{"formula": "(101) surface of α-cristobalite SiO₂ with 4.9 Q³ silanols/nm²", "case": "band of the bend of OH bonded to Ga and Hf (mixed with the Hf-O stretch of O bonded to Ga and Hf; Hf-O stretch of OH bonded to Hf; one mode per cell) at the reacting site after the step Hf-O-H* + GaMe3 → Hf-O-GaMe2* + CH4 (earlier: HfCl4 binds at O-H and loses Cl as HCl, then H2O replaces the grafted group's Cl with OH, releasing HCl (three times)), 1.6 nm² cell", "xc": "GGA-PBEsol", "remark": "not checked against measurements; the product may have lower forms; rough, from few k-points", "total in-plane IR intensity per cell (both components added) [km/mol]": 30}